ωB97M-V/SMD//B3LYP-D4 run on the aqueous cleavage of the Si-C bond of Si(OH)3-CH3 (a cluster model of a low-k organosilicate) by F⁻, 1 further explicit water, etchant at 1 mol/L, associative path (remark: this method missed its lab check; B3LYP-D4 and ωB97M-V disagree, so the saddle may be misplaced; with so few waters the barrier may be far off) finished: in vacuo electronic energy contribution to the free energy of activation at 25 °C = 100.2 kJ/mol, implicit solvation term in ΔG‡ (25 °C) = 37.0 kJ/mol, ZPE contribution to ΔG‡ at 25 °C = -6.1 kJ/mol, thermal enthalpy part of the Gibbs energy barrier at 25 °C = -1.9 kJ/mol, entropic component of the activation free energy (−TΔS, 25 °C) = 5.6 kJ/mol
ωB97M-V/SMD//B3LYP-D4 run on neutral Ti–O bond hydrolysis in TiF3–OTi(OH)3 (TiO2 cluster model) in water, hydrolysis in pure water, 3 additional explicit water molecules (remark: this method missed its lab check; the metal has fewer neighbors than in many solids, so may react far more easily than its film; the metal may hold too few waters; ωB97M-V's barriers on metals are below measured ones; forms with a further bridge, which can be much lower, were left out) finished: in vacuo electronic energy contribution to the free energy of activation at 25 °C = 63.2 kJ/mol, implicit solvation term in ΔG‡ (25 °C) = -12.8 kJ/mol, ZPE contribution to ΔG‡ at 25 °C = -4.5 kJ/mol, thermal enthalpy part of the Gibbs energy barrier at 25 °C = -2.8 kJ/mol, entropic component of the activation free energy (−TΔS, 25 °C) = 5.4 kJ/mol
ωB97M-V/SMD//B3LYP-D4 run on cleavage of the Y–O bond of Y(OH)2(H2O)–OSi(OH)3, a molecular model of yttrium silicate, by HF together with H3O⁺ in water, 1 M pre-complexed etchant, +3 explicit H2O, new metal-ligand bond forms first (remark: this method missed its lab check; the metal has fewer neighbors than in many solids, so may react far more easily than its film; the metal may hold too few waters; ωB97M-V's barriers on metals are below measured ones; forms with a further bridge, which can be much lower, were left out) finished: in vacuo electronic energy contribution to the free energy of activation at 25 °C = 36.5 kJ/mol, implicit solvation term in ΔG‡ (25 °C) = 6.2 kJ/mol, ZPE contribution to ΔG‡ at 25 °C = -1.4 kJ/mol, thermal enthalpy part of the Gibbs energy barrier at 25 °C = -4.3 kJ/mol, entropic component of the activation free energy (−TΔS, 25 °C) = 9.2 kJ/mol
ωB97M-V/SMD//B3LYP-D4 run on the aqueous oxidation of the In-As bond of In(OH)2(H2O)-AsH2 (a cluster model of InAs) by H2O2, 1 further explicit water, etchant at 1 mol/L, multistep oxidation (remark: this method missed its lab check; probably too high, as this functional overestimates saddles with a long O-O bond; the metal has fewer neighbors than in many solids, so may react far more easily than its film; the metal may hold too few waters; ωB97M-V's barriers on metals are below measured ones) finished: in vacuo electronic energy contribution to the free energy of activation at 25 °C = 209.3 kJ/mol, implicit solvation term in ΔG‡ (25 °C) = -58.7 kJ/mol, ZPE contribution to ΔG‡ at 25 °C = -17.6 kJ/mol, thermal enthalpy part of the Gibbs energy barrier at 25 °C = 10.0 kJ/mol, entropic component of the activation free energy (−TΔS, 25 °C) = -22.8 kJ/mol
ωB97M-V/SMD//B3LYP-D4 run on H-rich nitride or polysilazane cluster SiH2(NH2)-H: Si-H bond cleavage by aqueous HF2⁻, extra explicit waters: 3, etchant: 1 M, mechanism: associative (remark: this method missed its lab check; probably overstates the barrier, as another protonated group would leave first) finished: in vacuo electronic energy contribution to the free energy of activation at 25 °C = 46.0 kJ/mol, implicit solvation term in ΔG‡ (25 °C) = 21.8 kJ/mol, ZPE contribution to ΔG‡ at 25 °C = -8.5 kJ/mol, thermal enthalpy part of the Gibbs energy barrier at 25 °C = -4.3 kJ/mol, entropic component of the activation free energy (−TΔS, 25 °C) = 10.2 kJ/mol
ωB97M-V/SMD//B3LYP-D4 run on the aqueous cleavage of the Si-C bond of Si(OH)3-CH3 (a cluster model of a low-k organosilicate) by acid hydrolysis with H3O⁺, no further explicit waters, etchant at 1 mol/L, direct path with no adduct (remark: this method missed its lab check; a structure keeps a stray imaginary mode; with so few waters the barrier may be far off) finished: in vacuo electronic energy contribution to the free energy of activation at 25 °C = 158.3 kJ/mol, implicit solvation term in ΔG‡ (25 °C) = -19.1 kJ/mol, ZPE contribution to ΔG‡ at 25 °C = -12.5 kJ/mol, thermal enthalpy part of the Gibbs energy barrier at 25 °C = -0.7 kJ/mol, entropic component of the activation free energy (−TΔS, 25 °C) = 3.0 kJ/mol
ωB97M-V/SMD//B3LYP-D4 run on SiF3-NHSiH3 + HF reaction in water (Si–N bond breaking, silicon nitride cluster model), extra explicit waters: 2, etchant: 1 M, mechanism: associative (remark: this method missed its lab check; rough, as its top isn't a saddle; ωB97M-V's Si-N barriers are far below those from measured etch rates) finished: in vacuo electronic energy contribution to the free energy of activation at 25 °C = 50.6 kJ/mol, implicit solvation term in ΔG‡ (25 °C) = 15.7 kJ/mol, ZPE contribution to ΔG‡ at 25 °C = -14.5 kJ/mol, thermal enthalpy part of the Gibbs energy barrier at 25 °C = 3.2 kJ/mol, entropic component of the activation free energy (−TΔS, 25 °C) = -9.1 kJ/mol